Calculated properties

Compound; Case; Functional; Remark; Result
amorphous HfO2 film surface with an areal OH density of 6.7/nm²; "reaction [C6H6N]* + HfI4 → I* + [C6H6N]HfI3 at a full inhibitor layer of aniline (bound by aniline + OH* → C6H6N* + H2O; 4.2 per nm²), less one molecule per cell,, 1.19 nm² cell, gas at 10 Pa"; transition-state theory on ωB97M-V//r2SCAN+rVV10; "not checked against measurements; from a constrained structure, not a true saddle; in the adsorbed product the ligand only bridges to the surface; one patch of a glass that a learned potential made; the constraint may raise the top; with estimated vibrations"; "log10 of the site-normalised net rate (s⁻¹) at 150 °C, parallel reactions not considered 1.6; log10 of the site-normalised net rate (s⁻¹) at 250 °C, parallel reactions not considered 0.9; log10 of the site-normalised net rate (s⁻¹) at 350 °C, parallel reactions not considered 0.5"
SiH2I2 on α-cristobalite SiO2(101) with 4.9 single silanols per nm²; coverage 0.61 per nm², intact; r2SCAN+rVV10; -; "adsorbate net charge from Bader analysis 0.07 e; E_vac(after adsorption) − E_vac(before adsorption) -0.17 eV"
anatase TiO2 with 1 Ca for Ti and 2 F for O in 8 formula units; lowest arrangement found, stress-free; DFT-LDA; "the same calculation in r2SCAN+rVV10 missed its lab check; these methods wrongly put other TiO2 phases below rutile"; total energy with respect to the rutile phase -37.5 meV per formula unit
Cl in place of one Si atom 4.5 Å below the Si-terminated hexagonal MoSi2(10-11) surface; -; BEEF-vdW on rescaled rev-vdW-DF2 geometries; the same calculation in rev-vdW-DF2 missed its lab check on pure metals; energy to replace one silicon atom with chlorine, referred to gaseous HCl less half a molecule of H2 and to solid silicon 4.54 eV